| Compound | System | Functional | r(Cu-O), leaving ligand, reactant geometry [angstrom] | Wiberg-Mayer bond order to the leaving group (total) | Relaxed force constant of the dissociating bond [N/m] | Bader fragment charge of the leaving ligand before dissociation [e] | Unrelaxed electronic dissociation energy [kJ mol⁻¹] |
|---|---|---|---|---|---|---|---|
| gas-phase reaction Cu(nacnac)(OH2) → Cu(nacnac) + H2O | nacnac: N,N'-dimethyl-2,4-pentanediiminato | PBE0-D3(BJ) | 2.133 | 0.15 | 37 | 0.04 | 43 |
| gas-phase reaction Cu(OMe) → Cu + OMe | - | PBE0-D3(BJ) | 1.766 | 0.69 | 297 | -0.56 | 233 |
| gas-phase reaction Cu(hfac)(thf) → Cu(hfac) + THF | hfac: hexafluoroacetylacetonato, thf: tetrahydrofuran | PBE0-D3(BJ) | 1.915 | 0.24 | 132 | 0.09 | 132 |